According to rMS-RPBEl, TiRuAl4 (space group Amm2) has a DOS near EF (about ±0.2 eV) of 0.446 states/eV per atom.
At the LDA level, Ni3In (space group Pm-3m) (+1.2% uniaxial strain along [001]) shows a DOS near EF (about ±0.2 eV) of 1.165 states/eV per atom, a ⟨vF⟩ of 2.131 10⁵ m/s, a spin polarization near the Fermi level of -40.14 % and a largest local magnetic moment (spin contribution) of 0.226 μB.
According to HISS+SOC, trigonal Ti₃AlC₂N₂ (space group P3m1, #156) has a DOS near EF (about ±0.2 eV) of 0.247 states/eV per atom.
At the r²SCAN+rVV10 level, tetragonal MgFe₂SiP (space group I4mm, #107) (cell parameters taken from CdFe₂SiP) shows a DOS near EF (about ±0.2 eV) of 0.691 states/eV per atom.
At the rMS-RPBEl level, hexagonal CoCN₂ (space group P6₃/mmc, #194) (-3% isotropic strain within the (0001) plane) shows a DOS near EF (about ±0.2 eV) of 0.334 states/eV per atom, a strain energy Es of 12.45 meV/atom and an average in-plane normal stress (+ tensile, − compressive) of -7.081 GPa.
According to HSE06, tetragonal Au₄BC (space group P4/mmm, #123) has a DOS near EF (about ±0.2 eV) of 0.429 states/eV per atom.
At the rMS-RPBEl level, orthorhombic SnSiC (space group Imm2, #44) shows a DOS near EF (about ±0.2 eV) of 0.202 states/eV per atom.
At the TASK level, rhombohedral Ir₃Au (space group R3̄m, #166) (+2% isotropic strain within the (0001) plane) shows a DOS near EF (about ±0.2 eV) of 0.868 states/eV per atom and a ⟨vF⟩ of 5.571 10⁵ m/s.